DFT results

formula; space group; system; observed; method; remark; result
NaSn2As2; R-3m; silicon substitutional on arsenic, 1 out of 14; -; DFT-PBE; -; "lattice parameter along the a axis 4.074 Å; c 27.86 Å; average of the 3 shortest interatomic distances from the doping site 2.659 Å; ΔV_atom/V_atom -0.017 %"
Ni5Pd3Si2Ge6; Pm; -; -; DFT-PBEsol; -; average volume per atom 13.9 Å³/atom
NbWGe2Si2(010); Cm; 4.9 Å thick; -; DFT-PBEsol; -; D(E) averaged from about 0.2 eV below to about 0.2 eV above EF 0.551 states/eV per atom
wurtzite MgTe(10-10); -; 16.0 Å thick; bulk MgTe (β, wurtzite, P63mc): band gap = 3.49 eV (direct); HSE06@PBE; -; calculated bandgap 3.16 eV
AgAl(11-20); P-6m2; 4.4 Å thick; -; revPBE+D3(BJ); doubtful; D(E) averaged from about 0.2 eV below to about 0.2 eV above EF 0.529 states/eV per atom
NaLi2Ga3S3Se3; P31m; -; -; r²SCAN+D4; -; electron band mass 0.42 m_0
2H-Ag; -; substitutional magnesium impurity, 1 out of 36; -; DFT-PBEsol; doubtful; D(E) averaged from about 0.4 eV below to about 0.4 eV above EF 0.266 states/eV per atom
ordered Sc0.8Al0.2N; R-3m; neutral lithium in an interstitial position, 40 atoms per supercell, pure elements as reference; -; SevenNet-l3i5 (machine-learned potential); -; formation energy E_f 1.79 eV
Sn3CSi8; C222; -; -; DFT-PBEsol; -; average distance from C to its 4 nearest neighbors 1.969 Å
In2AlAs3; I-4m2; (100) surface, 8.4 Å film; -; SevenNet-l3i5 (machine-learned potential); -; surface energy 0.49 J/m^2
SbInSeTe2; R3m; isolated sheet, 1L; -; PBE+D3(BJ); -; cleavage energy Ecl 0.45 J/m^2
CrB-type SrSi(001); -; 6.1 Å thick; -; SevenNet-l3i5 (machine-learned potential); -; surface energy 0.57 J/m^2